Simulation summary

We ran vdW-DF-cx on the point defect V_Ge^{×} (next to 8 Ti and 2 W) in Ti4WGe3 (C2/c) (32-atom cell, chemical potentials of the pure elements) (remark: doubtful: it includes the strain energy of another functional's geometry) and found that its defect formation energy is 3.95 eV.
When the point defect V_S^{×} in GaAlSeS (P3m1) (36-atom cell, chemical potentials of the pure elements) is calculated with r²SCAN+D3(BJ), the defect formation energy is 4.43 eV.
We ran HSE12s on a (110) slab of FeNi3P2 (C2/c) (13.5 Å thick film) and found that its density of states within about 0.2 eV of the Fermi level is 0.178 states/eV per atom.
We ran LDA on the (10-10) surface of CsInBr3 (R-3) (4.7 Å film) (remark: doubtful: it includes the strain energy of another functional's geometry) and found that its surface energy is 0.25 J/m2.
When W3Mo3Al2 (R32) is calculated with mTASK, the density of states within about 0.4 eV of the Fermi level is 0.357 states/eV per atom.
When Cd substituting for Mn in BaMnFeAs2 (I-4m2) (1 in 5) is calculated with r2SCAN (remark: doubtful), the density of states within about 0.4 eV of the Fermi level is 0.543 states/eV per atom, the spin polarisation near the Fermi level is -11.69 % and the net spin moment of the cell is 32.26 μB.
When Cl substituting for Se (next to 1 Si and 1 Sn) in SnGe2SiSe8 (P2) (1 in 16) is calculated with r²SCAN+D3(BJ)-ATM, the substitution energy is -0.12 eV.
When a (100) slab of CaZn2GaAl (Imm2) (12.2 Å thick film) is calculated with r²SCAN+rVV10 (remark: doubtful: it includes the strain energy of another functional's geometry), the surface energy is 1.30 J/m2.
We ran r²SCAN+SOC on Au substituting for Ir in ScIr2In (P4/mmm) (1 in 16) (remark: doubtful: it includes the strain energy of another functional's geometry) and found that its substitution energy is 0.43 eV.
When the point defect Al_Mg in MgBrAt (C2/m) (1 in every 12 substituted) is calculated with HSE06+D3(BJ), the calculated widest gap near the Fermi level is 1.715 eV, the calculated gap between filled and empty levels is 0.864 eV, the net spin moment of the cell is 1 μB and the largest spin moment on one atom is 0.400 μB.
When the point defect Sn_Sb (site 3 of 3) in In2Al4As3Sb3 (P3m1) (1 in every 12 substituted) is calculated with r²SCAN+D3(BJ)-ATM, the substitution energy is 0.70 eV.
When a (010) slab of Sc6GeS5 (C2/m) (16.5 Å thick film) is calculated with HSE12s (remark: doubtful: it includes the strain energy of another functional's geometry), the surface energy is 1.03 J/m2.